First-principles data

zirconium trisulfide (#11), two-dimensional structure, 2-layer-thick film | r²SCAN+D3(BJ) | average distance from each atom to its closest neighbor: 2.332 Å | thickness d from the bottommost to the topmost atom: 14.84 Å | mean interlayer distance: 8.937 Å